First-principles data

According to r2SCAN+D3(BJ), V_{Si}⁰ (site 2 of 2) in HfZrSi₂O₈ (I-4m2) (vs. pure elements, 36 atoms/cell) (remark: doubtful: it includes the strain energy of another functional's geometry) has an E_form of 16.2 eV. At the PBE+D3(BJ) level, an ultrathin sheet of MgCdCl₂Br₂ (Cm) (layer number N = 1) shows an EA of 3.6 eV.